Within PBEsol, LaAgPt2Al2 in Cccm (remark: without LO-TO splitting) is found to have a highest Γ-point phonon frequency of 365 cm^-1.
MgIrCu2 in P4/mmm was studied in r2SCAN (remark: without LO-TO splitting), where its highest Γ-point phonon frequency equals 329 cm^-1.
CdIr2Ge2 in I4/mmm was studied in HSE06 (remark: without LO-TO splitting), where its highest Γ-point phonon frequency equals 332 cm^-1.
Al9WMo2 in Fmmm was studied in PET-OMAD-S (machine-learned potential) (remark: without LO-TO splitting), where its highest Γ-point phonon frequency equals 401 cm^-1.